{"formula": "NaCuMn4Te6", "sg": "Cm", "case": "wavelength: 633, thickness: 10", "xc": "r2SCAN, for the best-conducting or the mean polarisation", "remark": "above a zero of ε1 at 1.26 eV that is too damped to count", "ħω_p of the lowest plasmon (most conductive polarisation or polarisation average) [eV]": 14.26}
{"formula": "Ba5Pd6", "sg": "Cmmm", "xc": "r2SCAN, for the best-conducting or the mean polarisation", "remark": "above a zero of ε1 at 0.34 eV that is too damped to count", "ħω_p of the lowest plasmon (most conductive polarisation or polarisation average) [eV]": 6.13}
{"formula": "tetragonal LuS₂ (lutetium sulfide)", "sg": "P4/nmm, No. 129", "xc": "r2SCAN, for the best-conducting or the mean polarisation", "ħω_p of the lowest plasmon (most conductive polarisation or polarisation average) [eV]": 2.59}
{"formula": "orthorhombic Mg-Zn compound Mg₂Zn", "sg": "Pnnm, No. 58", "xc": "r2SCAN, for the best-conducting or the mean polarisation", "ħω_p of the lowest plasmon (most conductive polarisation or polarisation average) [eV]": 11.37}
{"formula": "monoclinic Y₃CaO₂N₂", "sg": "C2/m, No. 12", "xc": "r2SCAN, for the best-conducting or the mean polarisation", "ħω_p of the lowest plasmon (most conductive polarisation or polarisation average) [eV]": 2.04}
{"formula": "trigonal Li₁₅Al₂N₂ (lithium aluminum nitride)", "sg": "P3m1, No. 156", "xc": "r2SCAN, for the best-conducting or the mean polarisation", "ħω_p of the lowest plasmon (most conductive polarisation or polarisation average) [eV]": 5.32}
{"formula": "Na5Ba2Te2", "sg": "P4/nmm", "case": "wavelength: 800, thickness: 10", "xc": "r2SCAN, for the best-conducting or the mean polarisation", "ħω_p of the lowest plasmon (most conductive polarisation or polarisation average) [eV]": 2.18}
{"formula": "L12 Ir₃Zr", "sg": "Pm3̄m, No. 221", "xc": "r2SCAN, for the best-conducting or the mean polarisation", "remark": "above a zero of ε1 at 1.02 eV that is too damped to count", "ħω_p of the lowest plasmon (most conductive polarisation or polarisation average) [eV]": 13.56}
{"formula": "Th6AsS4", "sg": "C2/m", "xc": "r2SCAN, for the best-conducting or the mean polarisation", "ħω_p of the lowest plasmon (most conductive polarisation or polarisation average) [eV]": 3.01}
{"formula": "orthorhombic Ca-Ni-Ga compound CaNiGa₂", "sg": "Cmcm, No. 63", "xc": "r2SCAN+rVV10, for the best-conducting or the mean polarisation", "remark": "above a zero of ε1 at 2.44 eV that is too damped to count", "ħω_p of the lowest plasmon (most conductive polarisation or polarisation average) [eV]": 13.70}
{"formula": "cubic Ca-Mg-Ni compound Ca₄MgNi", "sg": "F4̄3m, No. 216", "xc": "r2SCAN, for the best-conducting or the mean polarisation", "ħω_p of the lowest plasmon (most conductive polarisation or polarisation average) [eV]": 9.50}
{"formula": "tetragonal Fe₂BiO (iron bismuth oxide)", "sg": "I4₁/amd, No. 141", "xc": "r2SCAN, for the best-conducting or the mean polarisation", "remark": "above a zero of ε1 at 0.74 eV that is too damped to count", "ħω_p of the lowest plasmon (most conductive polarisation or polarisation average) [eV]": 13.07}
{"formula": "rhombohedral LiGe₃As₃", "sg": "R3m, No. 160", "xc": "r2SCAN+rVV10, for the best-conducting or the mean polarisation", "remark": "above a zero of ε1 at 1.36 eV that is too damped to count", "ħω_p of the lowest plasmon (most conductive polarisation or polarisation average) [eV]": 17.32}